Computed values

Formula; Functional; Remark; Acidity constant pK_a at 25 °C
ionization of [VO(NH3)(H2O)4]²⁺ in water to H⁺ and the conjugate base [VO(NH3)(OH)(H2O)3]⁺; ωB97M-V/C-PCM//B3LYP-D4 with no outer waters and a literature proton hydration energy; the same calculation in ωB97M-V/SMD missed its lab check; -4.1